When the F_i defect in ZnRuO4 in P2/c is calculated with r²SCAN, the M_tot(host cell + one F atom) − M_tot(host cell) is 1 μB.

We ran r²SCAN on the F_i defect in IrO3 in R-3c and found that its M_tot(host cell + one F atom) − M_tot(host cell) is 0.49 μB.